Calculated properties

PbS in P63/m
functional: r²SCAN + SOC
hole-band spin splitting: 0.00 meV
valence-band spin-splitting coefficient α: 0.00 eV Å
CB spin splitting: 0.00 meV
spin-splitting strength α in the conduction band: 0.00 eV Å

pyrochlore Bi2Sn2O7 in Fd-3m, No. 227
functional: r²SCAN + SOC
hole-band spin splitting: 0.00 meV
valence-band spin-splitting coefficient α: 0.00 eV Å
CB spin splitting: 0.00 meV
spin-splitting strength α in the conduction band: 0.00 eV Å

C7H11Cl4N2Sb in C2/c, No. 15
functional: r²SCAN + SOC
hole-band spin splitting: 0.00 meV
valence-band spin-splitting coefficient α: 0.00 eV Å
CB spin splitting: 0.00 meV
spin-splitting strength α in the conduction band: 0.00 eV Å

CuNb3O8 in P21/c
functional: r²SCAN + SOC
hole-band spin splitting: 0.00 meV
valence-band spin-splitting coefficient α: 0.00 eV Å
CB spin splitting: 0.00 meV
spin-splitting strength α in the conduction band: 0.00 eV Å

(BCl3)(BI2Cl) in Pm, No. 6
functional: r²SCAN + SOC
hole-band spin splitting: 35 meV
CB spin splitting: 0.00 meV

Sr2PtO3 in Immm, No. 71
functional: r²SCAN + SOC
hole-band spin splitting: 0.00 meV
valence-band spin-splitting coefficient α: 0.00 eV Å
CB spin splitting: 0.00 meV
spin-splitting strength α in the conduction band: 0.00 eV Å

K2MgBeP2 in Ibam
functional: r²SCAN + SOC
hole-band spin splitting: 0.00 meV
valence-band spin-splitting coefficient α: 0.00 eV Å
CB spin splitting: 0.00 meV
spin-splitting strength α in the conduction band: 0.00 eV Å

C15H15BrN2O3 in P-1
functional: r²SCAN + SOC
hole-band spin splitting: 0.00 meV
valence-band spin-splitting coefficient α: 0.00 eV Å
CB spin splitting: 0.00 meV
spin-splitting strength α in the conduction band: 0.00 eV Å

RbTlGeS3 in C2/m, No. 12
functional: r²SCAN + SOC
hole-band spin splitting: 0.00 meV
valence-band spin-splitting coefficient α: 0.00 eV Å
CB spin splitting: 0.00 meV
spin-splitting strength α in the conduction band: 0.00 eV Å

GaSiPS in P3m1, No. 156
functional: r²SCAN + SOC
hole-band spin splitting: 0.00 meV
CB spin splitting: 0.00 meV

Al2Se3 in P3m1
functional: r²SCAN + SOC
hole-band spin splitting: 0.00 meV
CB spin splitting: 0.00 meV

SrCaS2 in P63/mmc
functional: r²SCAN + SOC
hole-band spin splitting: 0.00 meV
valence-band spin-splitting coefficient α: 0.00 eV Å
CB spin splitting: 0.00 meV
spin-splitting strength α in the conduction band: 0.00 eV Å

CsLiCeCl6 in P-31c, No. 163
functional: r²SCAN + SOC
hole-band spin splitting: 0.00 meV
valence-band spin-splitting coefficient α: 0.00 eV Å
CB spin splitting: 0.00 meV
spin-splitting strength α in the conduction band: 0.00 eV Å

Ga2Te2ICl in Cm
functional: r²SCAN + SOC
hole-band spin splitting: 8 meV
valence-band spin-splitting coefficient α: 0.38 eV Å
CB spin splitting: 0.00 meV

LiHfO(PO4) in C2/c, No. 15
functional: r²SCAN + SOC
hole-band spin splitting: 0.00 meV
valence-band spin-splitting coefficient α: 0.00 eV Å
CB spin splitting: 0.00 meV
spin-splitting strength α in the conduction band: 0.00 eV Å

Ac(CN2)F in P21/m
functional: r²SCAN + SOC
hole-band spin splitting: 0.00 meV
valence-band spin-splitting coefficient α: 0.00 eV Å
CB spin splitting: 0.00 meV
spin-splitting strength α in the conduction band: 0.00 eV Å

Tl3Pb2TaS6 in C2/m, No. 12
functional: r²SCAN + SOC
hole-band spin splitting: 0.00 meV
valence-band spin-splitting coefficient α: 0.00 eV Å
CB spin splitting: 0.00 meV
spin-splitting strength α in the conduction band: 0.00 eV Å

C14H12O2Se in C2/c, No. 15
functional: r²SCAN + SOC
hole-band spin splitting: 0.00 meV
valence-band spin-splitting coefficient α: 0.00 eV Å
CB spin splitting: 0.00 meV
spin-splitting strength α in the conduction band: 0.00 eV Å

AgPbOBr in P4/nmm, No. 129
functional: r²SCAN + SOC
hole-band spin splitting: 0.00 meV
valence-band spin-splitting coefficient α: 0.00 eV Å
CB spin splitting: 0.00 meV
spin-splitting strength α in the conduction band: 0.00 eV Å

LiMgInCl6 in P-31c, No. 163
functional: r²SCAN + SOC
hole-band spin splitting: 0.00 meV
valence-band spin-splitting coefficient α: 0.00 eV Å
CB spin splitting: 0.00 meV
spin-splitting strength α in the conduction band: 0.00 eV Å

RbZnScF6 in Imma, No. 74
functional: r²SCAN + SOC
hole-band spin splitting: 0.00 meV
valence-band spin-splitting coefficient α: 0.00 eV Å
CB spin splitting: 0.00 meV
spin-splitting strength α in the conduction band: 0.00 eV Å

RbNbB2O6 in Pmn21
functional: r²SCAN + SOC
hole-band spin splitting: 0.00 meV
CB spin splitting: 6 meV
spin-splitting strength α in the conduction band: 0.09 eV Å

In2Te3 in Cc, No. 9
functional: r²SCAN + SOC
hole-band spin splitting: 17 meV
valence-band spin-splitting coefficient α: 0.40 eV Å
CB spin splitting: 0.00 meV
spin-splitting strength α in the conduction band: 0.10 eV Å

NaZn(SO4)F in C2/c, No. 15
functional: r²SCAN + SOC
hole-band spin splitting: 0.00 meV
valence-band spin-splitting coefficient α: 0.00 eV Å
CB spin splitting: 0.00 meV
spin-splitting strength α in the conduction band: 0.00 eV Å

C30H44N2O4 in P-1
functional: r²SCAN + SOC
hole-band spin splitting: 0.00 meV
valence-band spin-splitting coefficient α: 0.00 eV Å
CB spin splitting: 0.00 meV
spin-splitting strength α in the conduction band: 0.00 eV Å

TaIrCuAl in F-43m, No. 216
functional: r²SCAN + SOC
hole-band spin splitting: 22 meV
valence-band spin-splitting coefficient α: 0.22 eV Å
CB spin splitting: 0.00 meV
spin-splitting strength α in the conduction band: 0.17 eV Å

MnBC5O5Cl2 in Fdd2, No. 43
functional: r²SCAN + SOC
hole-band spin splitting: 3 meV
CB spin splitting: 0.00 meV

C14H13NOS in P21, No. 4
functional: r²SCAN + SOC
hole-band spin splitting: 0.00 meV
CB spin splitting: 1 meV

Tl2Cr2O7 in P-1
functional: r²SCAN + SOC
hole-band spin splitting: 0.00 meV
valence-band spin-splitting coefficient α: 0.00 eV Å
CB spin splitting: 0.00 meV
spin-splitting strength α in the conduction band: 0.00 eV Å

KTl2PaBr8 in P2/m, No. 10
functional: r²SCAN + SOC
hole-band spin splitting: 0.00 meV
valence-band spin-splitting coefficient α: 0.00 eV Å
CB spin splitting: 0.00 meV
spin-splitting strength α in the conduction band: 0.00 eV Å

C2H2AgN7O4 in P212121
functional: r²SCAN + SOC
hole-band spin splitting: 3 meV
CB spin splitting: 0.00 meV

CH7N3O4S in P21/c, No. 14
functional: r²SCAN + SOC
hole-band spin splitting: 0.00 meV
valence-band spin-splitting coefficient α: 0.00 eV Å
CB spin splitting: 0.00 meV
spin-splitting strength α in the conduction band: 0.00 eV Å